formula & system & theory & remark & result \\
\hline
Cl interstitial in amorphous In-Zn-O (In:Zn = 2:1) & charge -1, as a chloride ion, with Cl bonded to Zn at 2.51 Å, In at 2.63 Å, In at 2.71 Å & r2SCAN & a learned potential made the glass & highest harmonic vibrational frequency of the defect atoms (host fixed) 232 1/cm; q_Bader of that Cl -0.67 e \\
oxygen interstitial (O_i) in a-InGaZnO4 quenched at a rate of 3 K/ps & charge -2, as an oxide ion, with O bonded to Ga at 1.81 Å, Ga at 1.86 Å, In at 2.09 Å & r2SCAN & a learned potential made the glass & highest harmonic vibrational frequency of the defect atoms (host fixed) 712 1/cm; q_Bader of that O -1.32 e \\